Simulation summary

crystal & symmetry & case & expt. & method & remark & result \\
\hline
In$_{3}$GaSe$_{2}$S$_{2}$ & P3m1 & -1.5% biaxial strain in the (0001) plane & - & PBE+D3(BJ) & - & hole effective mass m$_{h}$* harmonically averaged over directions 0.334 m0; strain-induced change in total energy 3.592 meV per atom; ⟨σ$_{∥}$⟩ (tension positive) -1.365 GPa \\
HfTiNbN3 & Cmcm & - & - & DFT (r2SCAN) & - & DOS near E$_{F}$ (about ±0.4 eV) 0.407 states/eV per atom \\
ordered Hf$_{0.75}$Ti$_{0.25}$O$_{2}$ & P2/m & +1% biaxial strain in the (100) plane, other dimensions held & - & DFT-PBE & - & mean distance to the closest neighbouring atom 2.060 Å; min. Ti–1NN distance 1.981 Å; longest Ti–neighbour distance in the first coordination sphere 2.045 Å \\
ordered In$_{0.5}$Ga$_{0.5}$S & P-6m2 & at 1.5 GPa & - & PET-MAD-S 1.6+D3(BJ) (machine-learned potential) & - & volume per atom 22.9 Å3/atom \\
PbSiGe$_{2}$ & Pmm2 & +2.25% shear strain between [100] and [001] & - & DFT (r2SCAN) & - & DOS near E$_{F}$ (about ±0.2 eV) 0.049 states/eV per atom \\
MgSnO3 & Cm & - & - & DFT-PBE & - & D$_{calc}$ 5.186 g/cm³; mean distance to the closest neighbouring atom 2.007 Å; lattice parameter along the a axis 12.99 Å; b lattice parameter 3.214 Å; cell length c 5.903 Å; conventional-cell β 96.82 degrees \\
vacancy-ordered double perovskite Rb2TiCl6 & Fm-3m & - & - & BLYP & - & isotropic Poisson ratio (VRH) 0.293; speed of sound (longitudinal, polycrystalline) 2.745 km s⁻¹; polycrystalline transverse sound velocity 1.486 km s⁻¹; Debye characteristic temperature from elastic data 156.4 K \\
NbTi$_{2}$VSi$_{4}$ & Pmmm & - & - & DFT-PBE & - & volume per atom 14.7 Å3/atom \\
InGa$_{5}$P$_{3}$As$_{3}$ & P3m1 & - & - & WC & - & m$_{e}$* 0.03 m0 \\
Co2SbAsS2 & P21 & -1.6% biaxial strain in the (001) plane & - & DFT-PBE & doubtful & m$_{e}$* 3.44 m0 \\
BAl$_{2}$PAs$_{2}$ & Imm2 & - & - & MS2 & doubtful & hole effective mass m$_{h}$* harmonically averaged over directions 0.302 m0 \\
LaYC$_{2}$I$_{2}$ & Cm & - & - & PBE+D3(BJ) & - & volume per atom 25.7 Å3/atom \\
NaLaFeTaO$_{6}$ & F-43m & - & - & DFT-PBE & doubtful & heat of formation -2.45 eV/atom \\
SmPtNiSi$_{2}$ & I4mm & - & - & MACE-MPA-0 (machine-learned potential) & - & volume per atom 16.7 Å3/atom \\
GeZnO$_{2}$ & P3m1 & - & - & rev-vdW-DF2 & doubtful: the gap is so narrow that the bands may be inverted & hole effective mass m$_{h}$* harmonically averaged over directions 0.750 m0 \\
TlBiS2 & R-3m & - & band gap = 0.4 eV & GW (G0W0 from PBE) & - & calculated lowest direct bandgap 0.546 eV \\
niobium disulfide (NbS$_{2}$) & P-3m1 & - & - & PBE+D3(BJ) & - & DOS near E$_{F}$ (about ±0.2 eV) 0.538 states/eV per atom; average Fermi velocity 4.869 10⁵ m/s; Hill shear modulus 41.85 GPa; polycrystalline Young's modulus (Hill) 99.57 GPa; elastic modulus C$_{11}$ 176.6 GPa; elastic modulus C$_{12}$ 33.10 GPa \\
GdIn & Pm-3m & - & a = 3.83 Å (CsCl type, X-ray diffraction) & DFT-PBEsol & - & D$_{calc}$ 8.606 g/cm³; mean distance to the closest neighbouring atom 3.243 Å; lattice parameter along the a axis 3.744 Å; average distance from the Gd site to its 8 nearest neighbors 3.243 Å \\
ZrPtS$_{4}$ & P2/m & +3% uniaxial strain along [010], other dimensions held & - & PBE+D3(BJ) & - & mean distance to the closest neighbouring atom 2.460 Å; min. Zr–1NN distance 2.545 Å; longest Zr–neighbour distance in the first coordination sphere 2.572 Å \\
ordered CoGe$_{0.25}$Si$_{0.75}$ & R3 & - & - & DFT (LDA) & - & volume per atom 10.7 Å3/atom \\
fluorite TiO2 & Fm-3m & at 6 GPa & TiO2 (rutile, P42/mnm) at ambient pressure: highest zone-centre phonon = 826 cm⁻¹ (B2g, highest Raman-active mode) & DFT (r2SCAN) & without LO-TO splitting & highest-frequency Γ mode without LO–TO splitting 613 1/cm \\
atokite (Pd$_{3}$Sn) & - & -0.5% uniaxial strain along [111] & - & DFT-PBEsol & - & lowest Γ-point phonon frequency excluding acoustic modes (imaginary reported as negative) 112.9 1/cm \\
ordered Ga$_{0.5}$In$_{0.5}$N & P-4m2 & - & - & DFT-PBE & - & volume per atom 13.8 Å3/atom \\
lead selenide (PbSe) & - & two-dimensional crystal, -0.5% uniaxial strain in its plane, at right angles to a shortest lattice vector & - & DFT-PBEsol & doubtful & hole effective mass m$_{h}$* harmonically averaged over directions 0.114 m0 \\